Q: What does rev-vdW-DF2//r²SCAN+rVV10 give for the removal of one surface atom as CuF(g) on Cu(111) surface carrying 18.2 adsorbed fluorine atoms per nm², with no termination before adsorption (0.66 nm² slab cell) (remark: not checked against measurements; a rebuilt layer, which a real surface needn't reach; an upper bound)?
A: The E_rem, lowest value among the sites found, any ligands sourced from the surface is 2.85 eV.